Calculated properties

| formula | case | theory | remark | electric quadrupole coupling constant C_Q of the O-17 nucleus [MHz] | EFG asymmetry parameter η |
|---|---|---|---|---|---|
| amorphous InGaZnO₄ generated with a cooling rate of 3 K/ps | O atom (bonded to 1 Ga and 3 Zn; 3.30 Å from the defect) at an O vacancy (charge 0; the missing O was bonded to 2 Ga and 1 Zn; nearest metals Ga at 1.4 Å, Zn at 1.4 Å, Ga at 2.1 Å, Zn at 3.5 Å and Zn at 3.6 Å) | DFT-r2SCAN | such values missed their lab check; a learned potential made the glass | -2.65 | 0.53 |